According to DFT-r2SCAN, Ag1 Ga1 Se4 Zn2 [I-42m] has a net spin moment of 0.00 μB/atom.

According to r2SCAN+rVV10, Pd8Si [I4/mmm] has a net spin moment of 0.00 μB/atom.

According to r2SCAN+rVV10, Au1 Os1 Sc2 [Fm-3m] has a rigidity modulus of 44 GPa and a Young's modulus of 121 GPa.

At the DFT-r2SCAN level, Mo4 Nb3 W2 [I4/mmm] shows a mean atomic volume of 16.4 Å^3/atom.

At the DFT-r2SCAN level, C6 Ta1 V5 [C2/m] shows a rigidity modulus of 222 GPa and a Young's modulus of 536 GPa.

At the r2SCAN+U level, Cr1 F6 Mn1 Na1 [P321] shows a bulk elastic modulus of 59 GPa.

According to G0W0 from r2SCAN (with r2SCAN's spin-orbit coupling added), BiGaO3 [Pcca] has a theoretical minimum direct band gap (G0W0+SOC) of 3.41 eV and a theoretical minimum direct gap minus fundamental gap from G0W0 with spin-orbit coupling of 0.08 eV.

According to r2SCAN+rVV10, CuAl2-type AgIn2 has a bulk elastic modulus of 67 GPa.